Simulation summary

Crystal	Space group	Functional	Calculated E_g [eV]	lab value
dinickel germanide	P6₃/mmc	r2SCAN	0.00	-
ordered GaSb₀.₅As₀.₅	Pna2₁	HSE06	1.07	GaSb0.5As0.5 (alloy, F-43m): band gap 0.81 eV
AgGa₃As₂Se₂	P-4m2	HSE06	0.94	-
sodium orthoplumbate	Cmcm	HSE06	2.88	-
B₂₁C₂	C2/m	HSE06	1.66	-
BiSc₃Te₆	C2/m	r2SCAN+rVV10	0.68	-
Ba₃P₂F₄	C222	HSE06	1.30	-
Ta₅Ga₂P	I4/mcm	HSE06	0.00	-
Y₂Pt₃Si	P2₁	r2SCAN	0.00	-
TiGaSn	Fddd	r2SCAN	0.00	-
Cs4TeS	I-4m2	HSE06	1.72	-
Ag₃Sn₂Ge₃P₆	I-43m	GW (G₀W₀@r2SCAN)	0.57	-
Au₃HSe₂O₈	C2/m	HSE06	2.07	-
AgInF₄	R-3m	DD-RSH-CAM with spin-orbit coupling	5.67	-
aluminum orthoborate	I-4m2	DD-r2SCANH	9.91	-
MgIn2SnP4	I-42m	HSE06	1.81	-